DFT results

K2NpGeSe4 (P2/m, monoclinic) / HSE06 / calculated direct gap Eg^dir 1.44 eV
ordered Cs0.8K0.2I (I4/mmm, tetragonal) / r2SCAN shifted to the HSE06 gap + SOC / static refractive index n(0) 1.70 / high-frequency relative permittivity 2.90 / optical constant n at 589 nm 1.74 / double refraction at long wavelengths 0.000 / Δn at 589 nm 0.000 / Abbe coefficient 26
Hg3CrO2F6 (C2/m, monoclinic) / r2SCAN+U+rVV10 / closest Cr–F contact distance 1.81 angstrom / closest Hg–O contact distance 2.02 angstrom
magnesium nickel germanide (Mg2Ni3Ge) (P6_3/mmc, hexagonal) / r2SCAN / real part of the dielectric function at 633 nm -9.3 / imaginary permittivity ε″ at 633 nm 14
Ca5Ge3O (I4/mcm, tetragonal) / r2SCAN / closest Ca–O contact distance 2.19 angstrom / smallest germanium–germanium separation d_min 2.48 angstrom / closest Ca–Ge contact distance 3.13 angstrom
BaAcBS4 (P2_1/m, monoclinic) / HSE06 / calculated E_gap 3.44 eV
calcium yttrium ruthenium oxide (Ca2YRuO6) (Pc, monoclinic) / r2SCAN shifted to the HSE06 gap / direct absorption onset at α = 1 μm⁻¹ 2.95 eV / calculated absorption onset energy minus bandgap 0.06 eV / direct absorption onset at α = 10 μm⁻¹ 3.15 eV / α at 589 nm (direct transitions only) 0.00 per μm / ideal solar cell efficiency for a 0.5 μm thick absorber with direct absorption only 4.9 %
MnSn3Te4 (Cmmm), 119Sn Mössbauer spectrum / r2SCAN+rVV10 / mean IS (vs. CaSnO3 or SnO2) 3.51 mm/s
Sr-Mg compound SrMg3 (R-3m, rhombohedral) / r2SCAN / Drude plasma energy ħΩ_p 4.30 eV / root-mean-square Fermi velocity 5.76 ×10⁵ m/s / electrical resistivity times electron MFP 17.0 ×10⁻¹⁶ Ω m² / minimum unscreened plasma frequency 4.15 eV / largest intraband plasma frequency 4.58 eV / product of resistivity and electron mean free path along the most favourable axis 14.8 ×10⁻¹⁶ Ω m²
BiMnVO5 (P-1) / r2SCAN+U / TCW 5.7 K
cesium thallium osmium oxide (CsTlOs2O8) (P-1, triclinic) / r2SCAN+rVV10 / atomisation energy per atom 4.79 eV per atom / mass density 7.07 g/cc
AcGeIrO6 (P-31c) / r2SCAN / electron eff. mass (ab plane) 27 m₀